{"formula": "monoclinic ditellurium bromide", "sg": "Cm", "xc": "r2SCAN+rVV10", "effective electron mass in the b direction [m₀]": 0.44, "effective electron mass at 14° to the ab-plane normal [m₀]": 0.93, "effective electron mass at 14° to the a direction [m₀]": 8.7}
{"formula": "monoclinic FeClF6", "sg": "P21", "xc": "r2SCAN+U+rVV10", "largest on-site spin moment (sphere-integrated) [μ_B]": 4.06, "average spin splitting in the highest 1 eV of occupied states [eV]": 0.035, "avg. spin splitting (CBM to CBM + 1 eV) [eV]": 0.014, "energy change from the most favourable altermagnetic order to the most favourable competing order [meV per magnetic atom]": 0.0}
{"formula": "rhombohedral palladium monoselenide", "sg": "R3m", "xc": "r²SCAN", "4d-projected local density of states at the Fermi level per eV per palladium atom": 0.36, "4p-projected local density of states at the Fermi level per eV per selenium atom": 0.43}
{"formula": "tetragonal Rh2MnSb", "xc": "r²SCAN", "ħω_p [eV]": 5.45, "RMS Fermi velocity [×10⁵ m/s]": 7.39, "bulk resistivity × electron mean free path [×10⁻¹⁶ Ω m²]": 12.8, "minimum plasma energy ħω_p [eV]": 4.09, "largest principal plasma frequency [eV]": 7.47, "ρλ along the most favorable axis [×10⁻¹⁶ Ω m²]": 6.67}